First-principles data

We ran GGA-PBEsol on Ta impurity at the bcc Mo Σ9 (114)[1$\bar{1}$0] symmetric tilt GB (1.19 solute atoms per nm²) (remark: the same calculation in r2SCAN missed its lab check) and found that its strongest-binding-site segregation energy, relative to the most stable site in bulk Mo (negative if bound) is -0.41 eV.